formula, case, theory, remark, in-plane polar displacement of cations relative to anions at the film centre (magnitude) [Å], "magnitude of the cation off-centring relative to the anions, perpendicular to the surface, at the centre of the film [Å]"
Pbcn HfO2 (100) slab in vacuum (6 cation layers), "indexed with a = 4.9 Å, b = 5.7 Å, c = 5.2 Å, clean slab biaxially strained by -3%", r2SCAN+rVV10, not checked against measurements; it may have no barrier to the lower form; only metastable, 0.059, 0.016